Calculated properties

When neutral antisite germanium on the tin sublattice in ordered Sn0.5Ge0.5O (space group P4/nmm, no. 129) (32-atom supercell, elemental reference states) is calculated with PBEsol (remark: doubtful: it includes the strain energy of another functional's geometry), the formation enthalpy is 0.5 eV.